Calculated properties

Hf diffusion along the Σ7 (21-30)[0001] symmetric tilt grain boundary in hcp Ru was studied in DFT-PBEsol (remark: the same calculation in r2SCAN missed its lab check), where its energy of the substitutional Hf above the most stable state of Hf there equals 0.00 eV, its energy of the pair of substitutional Hf and a vacancy on Ru sites above the most stable state of Hf there equals 1.26 eV and its energy of the Hf interstitial or interstitialcy above the most stable state of Hf there equals 1.03 eV. Hf diffusion along the coincidence interface of Cu(111) with Si-terminated 3C-SiC(111) (matched at 13:9 surface cells, rotated by 13.9°, SiC strained by -1.4% and -1.4%) was studied in DFT-PBEsol (remark: the same calculation in r2SCAN missed its lab check; an idealized interface), where its energy of the substitutional Hf above the most stable state of Hf there equals 0.00 eV and its energy of the pair of substitutional Hf and a vacancy on Cu sites above the most stable state of Hf there equals 0.81 eV.